Calculated properties

| crystal | symmetry | functional | volume [Å³/atom] |
|---|---|---|---|
| Ba2RhAuN | P4/mmm, No. 123 | LAK | 26 |
| Hg4MgSe4Te | Imm2 | PBEsol | 30 |
| BiInSb2Se6 | Cm, No. 8 | MACE-MPA-0+D3(BJ) (machine-learned potential) | 26 |
| OsSbS | P21/c, No. 14 | PBEsol | 18 |
| Pt2Pd10AsP | I4/mmm, No. 139 | r2SCAN | 15 |
| In2S5 | C2/m, No. 12 | HSE06+D3 | 25 |
| LaAg2Sn2 | I4/mmm, No. 139 | PBEsol | 24 |
| InGa3Al2As2Sb4 | P1, No. 1 | r2SCAN | 28 |